Calculated properties

crystal; symmetry; system; theory; remark; result
non-crystalline In–Ga–Zn oxide with [In]:[Ga]:[Zn] = 2:1:3; -; "O atom (bonded to 1 In and 3 Zn; 2.56 Å from the defect) at an O vacancy (charge 0; the missing O was bonded to 3 In and 1 Zn; nearest metals In at 2.2 Å, In at 2.3 Å, Zn at 2.4 Å, Zn at 3.2 Å and Zn at 3.2 Å)"; DFT (r2SCAN); "such values missed their lab check; a learned potential made the glass; it may ionize in a larger cell; includes a lasting rearrangement of the glass"; "quadrupole coupling C_Q of ¹⁷O 2.90 MHz; field-gradient asymmetry η 0.17"
CO on the Si-terminated RhSi(011) surface (MnP type, axes b < a < c) with a precoverage of 2.5 Cl per nm²; -; lateral cell area: 1.58 nm²; rev-vdW-DF2; -; "net Bader charge on the adsorbate -0.19 e; work function change on adsorption 0.06 eV; highest harmonic wavenumber of the adsorbate 1884 cm-1"
SiH2Cl2 adsorbed on the CO-precovered Si-terminated Mo3Si(110) surface (3.0 CO/nm²); -; lateral cell area: 1.35 nm²; rev-vdW-DF2; "an adsorbed state may be short-lived; it may split as it lands"; "net Bader charge on the adsorbate -0.46 e; work function change on adsorption 0.18 eV; highest harmonic wavenumber of the adsorbate 1532 cm-1"
Si-doped rutile GeO2 (P42/mnm) with 2.08% of the Ge sites substituted (7.5×10²⁰ cm⁻³); -; neutral dopants arranged periodically, fixed undoped r2SCAN cell, without spin-orbit interaction; LAK on r2SCAN geometries; the same calculation in HSE06 missed its lab check; calculated change in the band gap on doping (between the host-like band edges) -0.004 eV
Cu; #225; substrate-free layer, 1.24 nm thick, parallel to the (111) plane, slab of 6 atomic layers, ordered Cl adlayer (9 atoms/nm²) on the top surface, 300 K, transport along [1-21]; PBEsol on rescaled r2SCAN geometries; "not checked against measurements; the adsorbed atoms are so close that they probably repel and overlap"; "ballistic conductance per width (Fermi level shifted by -0.2 eV) 17.0 G₀/nm; ballistic conductance per width (Fermi level shifted by -0.1 eV) 17.8 G₀/nm; ballistic conductance per width (Fermi level shifted by +0.1 eV) 16.6 G₀/nm; ballistic conductance per width (Fermi level shifted by +0.2 eV) 15.8 G₀/nm"
gaseous ZrCl2Br2; -; name: dibromodichlorozirconium; binary-encounter-Bethe (BEB) theory on G0W0 levels//ωB97X-D3(BJ); not checked against measurements; "peak total electron-impact ionization cross section 19.1 Å²; electron energy at the peak of the ionization cross section 66 eV"
amorphous In-Ga-Zn oxide (In:Ga:Zn = 3:1:1); -; "O atom (neighbours Ga at 1.86 Å (which has 4 O), Zn at 1.92 Å (4 O), In at 2.09 Å (6 O); 2.47 Å from the defect) at an O vacancy holding two H (charge 0; as two H on metals; the missing O was bonded to 1 In and 2 Ga; nearest metals Ga at 2.0 Å, Ga at 2.2 Å, In at 2.7 Å, In at 3.4 Å and In at 3.6 Å)"; LAK on r2SCAN geometries; "such values missed their lab check; a learned potential made the glass"; "quadrupole coupling C_Q of ¹⁷O 3.67 MHz; field-gradient asymmetry η 0.59"
Zn at the Σ3 (110) twist grain boundary in bcc Mo; -; 1.19 solute atoms per nm²; RPBE; the same calculation in r2SCAN missed its lab check; segregation energy from its most stable site in bulk Mo (negative if bound) (most stable site) -0.12 eV